Within HSE06 hybrid DFT, W2VC2 (Immm) is found to have a DOS within ~0.2 eV of EF of 0.304 states/eV per atom.

Within r2SCAN meta-GGA, SiSn (P6_3mc) (ε_biax = -1.5% in the (0001) plane, all other strains zero) is found to have a minimum optical phonon frequency ω_min at the Γ point (imaginary modes negative) of 37.13 cm^-1.

CuRh (P4/nmm) was studied in DFT (PBEsol), where its heat of formation equals 0.05 eV atom⁻¹.

Within LDA (VWN), TiZrTe6 (Pm) (remark: doubtful: it includes the strain energy of another functional's geometry) is found to have a ΔE_mix vs. P21/m ZrTe3 and P21/m TiTe3 of 8.520 meV per atom.

Within PBEsol+SOC, PtAsO2F6 (Cmmm) is found to have a largest local spin magnetic moment μ_spin of 0.330 μ_B and a maximum on-site orbital magnetic moment (absolute value) of 0.325 μ_B.

MgTiPt2 (P4/mmm) was studied in PBEsol+DMFT, where its largest long-lived d-shell local moment in the paramagnetic state equals 0.285 μ_B, its maximum instantaneous local moment of a d shell equals 1.609 μ_B and its effective mass enhancement equals 1.257.

Within TPSS, IrTiAs (P-62m) is found to have a DOS within ~0.2 eV of EF of 0.810 states/eV per atom.

HfBaAs2O8 (C2/m) (at 4 GPa) was studied in HSE06 hybrid DFT, where its calculated band gap Eg equals 6.08 eV.

Within r2SCAN meta-GGA, Ga4Cu2Fe (I4/mmm) (in the FeCu2Al4 lattice) is found to have a near-EF spin polarization of -26.38 % and a largest local spin magnetic moment μ_spin of 1.786 μ_B.

KPN2 (Fd-3m) was studied in HSE06+BSE, where its n(589 nm) with excitonic effects equals 2.025.

Within r2SCAN meta-GGA, CaNaAt3 (P6_3/mmc) is found to have a length of lattice vector a of 8.536 Å, a length of lattice vector c of 7.705 Å, a calculated density of 4.734 g cm⁻³, a mean nearest-neighbour (NN) spacing of 3.415 Å, a distance from astatine to the closest atom in its first coordination shell of 3.201 Å and a distance from astatine to the furthest atom in its first coordination sphere of 3.201 Å.

Within DFT (PBEsol), Cu2NiLa (R3m) (remark: without LO-TO splitting) is found to have a highest phonon wavenumber at q = 0 (without LO–TO splitting) of 252 cm^-1.